Computed values

According to HSE, the arsenic–antimony complex (AsGe–SbGe) in diamond-cubic germanium [#227] has a metastable (2+/+) CTL above the VBM of 0.52 eV, a metastable (2+/+) CTL below the CBM of 0.23 eV, a metastable (+/0) CTL above the VBM of 0.40 eV and a metastable (+/0) CTL below the CBM of 0.35 eV.

At the HSE level, the silicon–strontium complex (SiHf–SrHf) in monoclinic hafnium oxide [#14] shows a metastable (−/2−) CTL above the VBM of 1.50 eV, a metastable (−/2−) CTL below the CBM of 4.18 eV, a metastable (2−/3−) CTL above the VBM of 5.51 eV and a metastable (2−/3−) CTL below the CBM of 0.18 eV.

At the HSE level, the tin–vacancy complex (SnGa–VZn) in InGaZnO<sub>4</sub> (IGZO) [#10] (chemically ordered alloy) (remark: the host may rearrange around Sn_Ga–v_Zn(+2); a lower state of Sn_Ga–v_Zn(+2) may be missing) shows a metastable (2+/+) CTL above the VBM of 1.02 eV and a metastable (2+/+) CTL below the CBM of 1.96 eV.

According to HSE, C on O's site next to Ti on Ga's site in beta-Ga2O3 [C2/m] has a metastable (4+/3+) CTL above the VBM of 1.50 eV, a metastable (4+/3+) CTL below the CBM of 2.68 eV, a metastable (3+/2+) CTL above the VBM of 2.38 eV, a metastable (3+/2+) CTL below the CBM of 1.81 eV, a metastable (2+/+) CTL above the VBM of 1.60 eV and a metastable (2+/+) CTL below the CBM of 2.59 eV.